Computed values

PBE run on Cd2Ni3Co3C2 (P4mm), (110) biaxial strain, ε = +1.5% finished: net magnetic moment = 0.12 μB/atom
r2SCAN run on FeRuBi2O6 (C2/m), under 4.5 GPa finished: net magnetic moment = 0.60 μB/atom
vdW-DF-cx run on PtVTe4 (P2/m), (001) biaxial strain, ε = +2% finished: net magnetic moment = 0.27 μB/atom
PBE+U run on V3Ba3C2O12 (P-62m) finished: net magnetic moment = 0.25 μB/atom
HSE06 run on RuCdSrO4 (I4mm) (remark: doubtful) finished: net magnetic moment = 0.29 μB/atom
PBE run on AlMn2B2 MAB phase (Cmmm) finished: net magnetic moment = 0.15 μB/atom
PBEsol run on MnZnSeTe (R-3m), alternating spin-up and spin-down (0001) planes finished: net magnetic moment = 0.05 μB/atom
PBE+U run on Ca4MoCr3O12 (P1) finished: net magnetic moment = 0.10 μB/atom
PW91 run on AlMn (Pm-3m) (remark: not the ground state) finished: net magnetic moment = 0.00 μB/atom
PBE+U run on ZnMnCdS3 (Imm2), (001) biaxial strain, ε = -1.5% finished: net magnetic moment = 0.00 μB/atom
PBEsol run on B8 FeO (P63/mmc), +4.5% strain along [11-20], no Poisson relaxation finished: net magnetic moment = 0.00 μB/atom
r2SCAN run on CrLi2F5 (C2/c) finished: net magnetic moment = 0.38 μB/atom